Simulation summary

We ran PW6B95-D3(BJ)//ωB97X-D3(BJ) on an intermediate formed when RhH<sub>2</sub>F<sub>4</sub> undergoes gas-phase ligand exchange with AlH<sub>3</sub> to yield RhH<sub>3</sub>F<sub>3</sub> and AlH<sub>2</sub>F (quartet state, no reacting bonds besides the old Rh-F and the new Al-F) (remark: not checked against measurements; a species has a lower, rearranged form; a species is a high-lying quartet, not what would really form) and found that its enthalpy change from the free reactants at 298 K is -184.3 kJ mol⁻¹. When the W-H pair (W on Ru's site and interstitial H) in Ru (P63/mmc) (96-site supercell, 2.00 Å apart, sharing 4 host neighbours, H beside 5 Ru) is calculated with r²SCAN, the minimum H-Ru distance is 1.89 angstrom. We ran r²SCAN+rVV10//rev-vdW-DF2 on the reaction MoCp2Cl2* → Mo(cyclo[CCHCHCHCH])CpCl2* + H* on Mo(110) precovered with 24.0 B per nm² (1.75 nm² cell) (remark: the same calculation in rev-vdW-DF2 missed its lab check on clean surfaces' barriers; the barrier may be too high, as the path starts above the reactants' lowest state; the search may have missed a lower arrangement of the layer; further bonds break past the saddle) and found that its activation energy from the adsorbed reactant is 1.55 eV and its E<sub>TS</sub> relative to the gas-phase reactant is -0.57 eV. We ran ωB97M-V/C-PCM//B3LYP-D4 with no outer waters and a literature proton hydration energy on the loss of H⁺ from [Zn(C<sub>2</sub>H<sub>7</sub>O<sub>7</sub>P<sub>2</sub>)(H<sub>2</sub>O)<sub>4</sub>]⁺ to give [Zn(C<sub>2</sub>H<sub>6</sub>O<sub>7</sub>P<sub>2</sub>)(H<sub>2</sub>O)<sub>4</sub>] in water (ligand, in any protonation state: 1-hydroxyethane-1,1-diphosphonate) (remark: the same calculation in ωB97M-V/SMD missed its lab check) and found that its negative base-10 logarithm of the acid dissociation constant at 25 °C is -5.2. When P trapped at a vacancy of Co in cobalt monoaluminide (#221) (P coordinated by 8 Al and 6 Co) is calculated with r²SCAN+rVV10 on rescaled r²SCAN geometries (remark: not checked against measurements; run without spin, though r2SCAN would give the crystal moments; the small cell strains the interstitial, raising its energy), the vacancy trapping energy of interstitial phosphorus neglecting zero-point energy (positive when trapping is favorable) is 4.77 eV and the E<sub>b</sub>(P–vacancy) for interstitial P (positive = bound, incl. r²SCAN ZPE) is 4.81 eV. When the Ti<sub>Hf</sub> defect in zircon-type hafnium(IV) silicate (charge -1, spin 1/2, about D2d symmetry, nucleus: O with 1 Si at 1.63 Å and 2 Hf at 2.11 to 2.25 Å, 4.35 Å from the atom with the most spin, mean of 8 alike) is calculated with r²SCAN on HSE06 geometries (remark: in a test radical the isotropic part was over 25% off the all-electron value), the ¹⁷O Fermi contact term is -0.47 MHz and the uniaxial hyperfine constant b of the oxygen-17 nucleus (A∥ = a + 2b) is -0.16 MHz. When an N atom (bonded to 2 H and N, and to Zr of the surface; donating an H bond to O) of intact adsorbed N2H4 on clean monoclinic ZrO<sub>2</sub>(-111) surface (adsorbate coverage of 0.75 per nm²) is calculated with r²SCAN on r²SCAN+rVV10 geometries, the Q<sub>Bader</sub> of N (ground state) is -0.89 e, the net Bader charge of the core-ionized nitrogen atom, core-hole charge included is -0.96 e and the gain in QTAIM electron population of the adsorbate due to the core hole (exaggerates the charge transfer) is 0.23. We ran r²SCAN on the (O<sub>N</sub>–Ge<sub>Al</sub>) defect complex in wurtzite aluminium nitride (#186) (charge -2, atom: O with 3 Al at 1.78 to 1.80 Å, part of the defect) and found that its QTAIM atomic charge of O in the ground state is -1.74 e. When an Co atom inserted into amorphous GeSe (net charge +1, mean of the cells) is calculated with r²SCAN (remark: a learned potential made the glass; charge or spin leaves the guest in some cells), the Bader charge of Co at the start of migration is 0.18 e, the net spin moment at the start of migration is 1 μ_B, the closest-atom distance from Co at the starting site for migration is 2.29 angstrom and the deformation energy of the glass, initial site of the hop is 1.45 eV. When the Co<sub>Si</sub> defect in sinoite (disilicon dinitride oxide) (charge 0, spin 5/2, about C1 symmetry, nucleus: Co with 1 O at 1.78 Å and 3 N at 1.81 to 1.84 Å, part of the defect and with the most spin) is calculated with r²SCAN on HSE06 geometries (remark: transition-metal guests' couplings missed their lab check; the orbital term is left out, and may be large; in a test radical the isotropic part was over 25% off the all-electron value), the A<sub>iso</sub>(⁵⁹Co) is -108 MHz and the axial hyperfine interaction constant b for Co-59 (A∥ = a + 2b) is -3.75 MHz. We ran r²SCAN-D4/SMD//B3LYP-D4 with no outer waters on the aqueous conversion of [Ta(C5H9NO2)(OH)5] (octahedral, singlet, ligand bound by 1 carboxyl O, protonated at amine N) to [Ta(C5H8NO2)(OH)4] (octahedral, singlet, ligand bound by 1 amine N and 1 carboxyl O) (balanced by liquid water; ligand, in any protonation state: L-prolinate) (remark: not checked against measurements) and found that its standard free energy change ΔG° at 25 °C is -10.0 kJ mol⁻¹. When wurtzite ZnO doped with 8.33% Cd on the cation sites ((0001) film, ε<sub>xx</sub> = ε<sub>yy</sub> = 0%, single SQS cell (Zn<sub>44</sub>Cd<sub>4</sub>O<sub>48</sub>)) is calculated with r²SCAN+rVV10 (remark: not checked against measurements), the cell length a is 3.257 angstrom and the c lattice parameter is 5.233 angstrom. When the reaction Ge-Se + H2O → Ge-OH + H-Se of one molecule with one Ge-Se bond in amorphous GeSe2 (at one 2.34 Å bond picked for a low transition state, with the attacked Ge bonded to 4 Se, and the leaving Se to 2 Ge at an angle of 103° to the bond, with the molecule beside it, before it reacts) is calculated with r²SCAN+rVV10 (remark: a learned potential made the glass), the distance between the attacked Ge and the leaving Se is 2.35 angstrom, the interatomic distance from the attacked Ge center to the O of the reacting molecule is 2.84 angstrom, the O(molecule)–H(transferred) distance is 0.98 angstrom and the internuclear distance r from the migrating H to the leaving-group Se is 3.68 angstrom. When an O atom (bonded to 1 In, 1 Ga and 1 Zn; 2.04 Å from the defect) at interstitial H (charge +1; as a hydroxyl; nearest metals In at 2.5 Å, In at 2.6 Å, In at 2.8 Å, In at 2.9 Å and Ga at 3.1 Å) in amorphous In-Ga-Zn-O (In:Ga:Zn = 2:3:1) is calculated with HSE06 on r²SCAN geometries (remark: such values missed their lab check; a learned potential made the glass), the ¹⁷O quadrupolar coupling constant C_Q is 3.05 MHz. We ran r²SCAN on r²SCAN+rVV10 geometries on a free-standing (201) film of 12 cation layers cut from antipolar orthorhombic (Pbca) Hf0.5Zr0.5O2 (indexed on a 10.0 × 5.2 × 5.1 Å cell, Hf and Zr in alternate planes, bare) (remark: not checked against measurements) and found that its surface energy σ (mean of both faces) is 1.62 J/m², its ΔE<sub>tot</sub> w.r.t. the bulk P21/c phase is 355.7 meV per cation, its bulk energy of the parent phase with respect to monoclinic P21/c bulk is 40.9 meV per cation and its absolute difference in E<sub>vac</sub> between the top and bottom surfaces is 0.00 eV. We ran PBE0-D3(BJ)/SMD//B3LYP-D4 with no outer waters on the aqueous equilibrium [Au(CH2N5)(H2O)] + CH2N5⁻ ⇌ [Au(CH2N5)2]⁻ + H2O (ligand, in any protonation state: 5-aminotetrazolate) (remark: the same calculation in ωB97M-V/SMD missed its lab check; the method's mean absolute error on like measurements is 10.0 log units) and found that its log10 of the complex formation constant at 25 °C is 13.9. When interstitial C near the a-HfO<sub>2</sub>/a-InGaZn<sub>4</sub>O<sub>7</sub> interface (1.1 Å into the amorphous InGaZn4O7 from interface 2, bonded to 3 O at charge +4, bonded to 1 In + 2 O at charge 0, Fermi level at the VBM of amorphous InGaZn4O7, against graphite) is calculated with HISS (remark: one site in one model; its depth differs with its charge; not checked against measurements), the defect formation energy in charge state +3 is -6.75 eV and the defect formation energy in charge state +2 is -4.14 eV. When the product adduct in the gas-phase ligand-exchange reaction of TiF<sub>4</sub> with SiCl(CH<sub>3</sub>)<sub>3</sub> to give TiClF<sub>3</sub> and SiF(CH<sub>3</sub>)<sub>3</sub> (singlet state) is calculated with PW6B95-D3(BJ)//ωB97X-D3(BJ) (remark: not checked against measurements), the enthalpy change from the free reactants at 298 K is -47.7 kJ mol⁻¹. We ran r²SCAN on a free-standing 2.12 nm thick (001) film of Os-Al compound Os<sub>2</sub>Al<sub>3</sub> (#139) (15-atomic-layer slab, Al-terminated on both sides, unrelaxed spacing of 1.26 Å to the subsurface Os layer, T = 300 K, transport along [010], projected onto atomic spheres) and found that its ballistic conductance projected onto layer 1 from the top (Al), normalised to the total is 1.0 %, its ballistic conductance projected onto layer 2 from the top (Os), normalised to the total is 15.7 %, its ballistic conductance projected onto layer 3 from the top (Al), normalised to the total is 0.5 %, its ballistic conductance projected onto layer 4 from the top (Os), normalised to the total is 12.6 %, its ballistic conductance projected onto layer 5 from the top (Al), normalised to the total is 1.5 % and its ballistic conductance projected onto layer 6 from the top (Al), normalised to the total is 1.0 %. When a C atom (bonded to 3 H and C; one of 2 alike) of intact adsorbed acetylacetone (enol) on bare In0.5Ga0.5As(110) (coverage 0.69 per nm²) is calculated with r²SCAN+rVV10 (remark: the alloy is an ordered stand-in), the shortest C–H bond length is 1.09 angstrom, the longest C-H bond distance is 1.10 angstrom, the length of the C–C bond is 1.48 angstrom and the perpendicular height above the outermost heavy atom of the adsorbate-free substrate is 2.5 angstrom. When the gas-phase dissociative ionization e⁻ + MnCp(C2H4)(CO)2 → MnCp(CO)2⁺ + C2H4 + 2 e⁻ is calculated with ωB97M-V//ωB97X-D3(BJ) (remark: not checked against measurements; the double hybrid and the other functionals disagree; a ground state's spin is unsure), the E<sub>th</sub> (thermochemical, 0 K) is 7.67 eV. We ran HSE06 on r²SCAN geometries on an O atom (bonded to 1 In and 2 Ga; 3.66 Å from the defect) at interstitial H (charge -1; as H on metal; nearest metals Ga at 1.6 Å, Ga at 1.8 Å, Zn at 2.8 Å, Ga at 3.1 Å and In at 3.2 Å) in amorphous In-Ga-Zn oxide (In:Ga:Zn = 1:4:1) (remark: such values missed their lab check; a learned potential made the glass; usually not the lowest form at this charge) and found that its ¹⁷O quadrupolar coupling constant C_Q is 5.68 MHz. We ran optB86b-vdW on r²SCAN geometries on calcium diffusion via vacancies in dipalladium silicide (#189) (replacing palladium, with a palladium-site vacancy as its partner) (remark: not checked against measurements; the host rearranges differently round the pair and the lone vacancy) and found that its solute–vacancy binding energy (positive = attractive) is 0.14 eV. When Ge/Re(0001) (single adatom) is calculated with transition-state theory on r²SCAN+rVV10 (remark: this method missed its lab check on barriers), the k<sub>hop</sub> per path along the easiest direction (T = 25 °C) is 1e+09 s⁻¹, the k<sub>hop</sub> per path along the easiest direction (T = 100 °C) is 4.8e+09 s⁻¹, the k<sub>hop</sub> per path along the easiest direction (T = 250 °C) is 2.8e+10 s⁻¹ and the k<sub>hop</sub> per path along the easiest direction (T = 400 °C) is 7.5e+10 s⁻¹. We ran r²SCAN+rVV10//rev-vdW-DF2 on Si<sub>3</sub>H<sub>8</sub> adsorbed on Si-terminated NbSi<sub>2</sub>(10-12) precovered with 9.1 Cl per nm² (A = 1.53 nm²) (remark: the same calculation in rev-vdW-DF2 missed its lab check on clean surfaces; the surface itself rearranges; an adsorbed state may be short-lived; it may split as it lands; the layer has a lower arrangement that the search missed; the search may have missed a lower arrangement of the layer; may include a further rebuilding of the surface; it binds differently on the clean surface) and found that its ΔΔE_ads vs. clean surface (positive = weaker binding) is 1.11 eV. We ran rev-vdW-DF2 on the HfSSe-on-SnS<sub>2</sub> bilayer with the HfSSe layer ordered S-Hf-Se upward, in the intermediate stacking midway between AbC AbC and AbC BcA (stacking notation starts at the bottom, capitals mark anions, common in-plane lattice imposed on the layers) (remark: not checked against measurements; sensitive to the choice of valence shells) and found that its bilayer energy minus that of the AbC AbC stacking sequence is 23.09 meV per unit cell and its vertical distance between the nearest atomic planes of adjacent layers is 3.093 angstrom. We ran PBE0-D4//rev-vdW-DF2 on solid C24H54Ge3O3 (SMILES C[C](C)(C)[Ge]1([C](C)(C)C)[O][Ge]([C](C)(C)C)([C](C)(C)C)[O][Ge]([C](C)(C)C)([C](C)(C)C)[O]1) (molecular crystal, space group R-3c, 2 formula units per primitive cell, hypothetical packing copied from the Si analogue) (remark: the same calculation in rev-vdW-DF2 missed its lab check on differences between like compounds) and found that its electronic energy change on sublimation (no vibrational terms) is 122.7 kJ mol⁻¹, its sublimation enthalpy at 298 K from the static energy with a −2RT correction is 117.8 kJ mol⁻¹ and its D4 London dispersion contribution to the sublimation energy (no vibrations) is 149.6 kJ mol⁻¹. When gaseous Pt(C2Me2)(CO)2 (name: (2-butyne)dicarbonylplatinum) is calculated with ωB97X-D3(BJ), the ZPE is 2.805 eV. When the reaction tmm* → CH2C(CH)CH2* + H* on Al/Ru-terminated RuAl(110) (tmm: trimethylenemethane) is calculated with rev-vdW-DF2 (remark: this method missed its lab check), the activation energy from the adsorbed reactant is 0.51 eV. When beryllium diffusion via vacancies in titanium aluminum nitride (TiAlN<sub>2</sub>) (#141) (ordered alloy, substitutional on the N site, paired with a N vacancy) is calculated with r²SCAN, the Bader atomic charge of beryllium in the transition-state configuration is -0.55 e, the local magnetic moment on Be in the transition state is 0 μ_B, the defect relaxation volume in the saddle-point configuration is 11.6 Å³ and the d<sub>min</sub>(Be-N) at the TS is 1.53 angstrom. We ran r²SCAN+rVV10 on the reaction Si-H* + ZnEt2 → Si-ZnEt* + C2H6 (ligand exchange on a hydrogen-ended surface) on 4H-SiC(0001), with one H on each top Si atom (simulation cell of area 0.98 nm²) (remark: on the hexagonally stacked one of this polytype's two terraces; charges from the smooth valence density) and found that its net charge on the reacting Si atom from Bader analysis of the transition state is 2.04 e, its net charge on the reacting H atom from Bader analysis of the transition state is -0.12 e, its net charge on the reacting Zn atom from Bader analysis of the transition state is 0.74 e and its net charge on the reacting C atom from Bader analysis of the transition state is -0.18 e. When the Li<sub>Al</sub> defect in rhombohedral perovskite lanthanum aluminium oxide is calculated with r²SCAN with HSE06 band edges (remark: a further charge may be stable), the highest stable charge q is 0.00 e and the lowest charge state that is stable is -2 e.